DD-r2SCAN gives a vacancy of O next to a vacancy of O in beta-Ga2O3 in C2/m (on the O site with 3 Ga neighbours at a mean 1.91 Å and the O site with 3 Ga neighbours at a mean 1.87 Å, net spin 1 μB at charge +1 and 0 μB at charge 0, in a metastable form at charge 0) (remark: one charge is never the lowest (negative U); one vibration describes it poorly; such barriers missed their lab check, and real ones can be far lower) a height of the crossing point above the initial-state minimum in the configuration coordinate diagram, electron capture at q = +1 of 0.02 eV and an electron capture barrier from Marcus theory (initial charge state +1) of 0.00 eV.
transition-state theory on ωB97M-V//r2SCAN+rVV10 with a CCSD(T) cluster correction predicts that the reaction BH2* + H* → BH* + H2(g) (elimination from an adsorbed fragment; the group's H leaves with the other site's H) at the two atoms of one dimer (Ge-BH2 and Ge-H) on otherwise hydrogen-covered silicon (001)-(2×1) surface (2.36 nm² slab cell) (remark: not checked against measurements; other bonds change too; the surface rearranged as it relaxed) has a log k (base 10, s⁻¹) relative to the beginning of the reaction pathway, T = 400 °C of 3.5, a log k (base 10, s⁻¹) relative to the beginning of the reaction pathway, T = 600 °C of 6.2, a log k (base 10, s⁻¹) relative to the beginning of the reaction pathway, T = 800 °C of 7.8 and a log k (base 10, s⁻¹) relative to the beginning of the reaction pathway, T = 1000 °C of 8.9.
HSE06 hybrid DFT predicts that B(Si)-Au(Si) in Si (charge +1, spin 1/2, about C3v symmetry, nucleus: Si with 4 Si at 2.35 to 2.38 Å, 6.2 Å from the atom with the most spin, mean of 3 alike) (remark: sensitive to the k-mesh; the isotropic part lacks core polarization) has a ²⁹Si isotropic hyperfine coupling constant of -10.1 MHz and an anisotropic part b of the silicon-29 hyperfine interaction (where A∥ = a + 2b) of -3.66 MHz.
B3LYP-D4/C-PCM predicts that the second transition state in the aqueous cleavage of the Si-O bond of Si(OH)-O at a corner of the cube Si8O12, whose other corners bear H (a cluster model of SiO2) by HF2⁻ (3 further explicit waters, etchant at 1 mol/L, associative path; at this point: Si-O breaks and H transfer) has a Si(central)–O(leaving) bond length of 2.029 Å and a modulus of the imaginary frequency ωi of 163 cm^-1.
B2GP-PLYP-D3(BJ)//ωB97X-D3(BJ) predicts that gas-phase NCO⁺ formation via e⁻ + TeCl(NCO) → TeCl + NCO⁺ + 2e⁻ (remark: not checked against measurements) has a thermodynamic energy threshold E_thr at 0 K of 14.28 eV.
PBE0-D3(BJ) gives the gas-phase reaction IrBr → Ir + Br (remark: not checked against measurements; spin-orbit coupling is treated only roughly) a ΔH_diss(298 K) of the bond of 296.6 kJ mol⁻¹ and a reaction entropy at a temperature of 298 K and a pressure of 1 bar of 101 J/(mol K).
B3LYP-D4/C-PCM predicts that the reaction of H₃O⁺(aq) with the GaAs model cluster Ga(OH)₂(H₂O)-AsH₂ that hydrolyzes the Ga–As bond (microsolvated by 6 additional H2O, c(etchant) = 1 mol/L, bond hydrolysis) (remark: this method missed its lab check; the metal has fewer neighbors than in many solids, so may react far more easily than its film; the metal may hold too few waters; ωB97M-V's barriers on metals are below measured ones) has a G(top) − G(bottom) at 25 °C for the two points that set the ωB97M-V barrier of 75.3 kJ mol⁻¹.
DFT (PBEsol) predicts that tetragonal (P42/nmc) HfO2 with Zr on 50% of the cation sites, with the dopants filling adjacent cation planes in turn, normal to the polar phase's a axis (stress-free, Hf16Zr16O64 cell) (remark: the same calculation in r2SCAN+rVV10 missed its lab check; functionals disagree widely) has a mean static relative permittivity at constant strain of 70.0, a lowest principal low-frequency permittivity at constant strain, electronic plus ionic of 18.7, an intermediate principal value of the clamped static dielectric tensor of 90.7 and a largest eigenvalue of the static dielectric tensor at fixed strain of 100.6.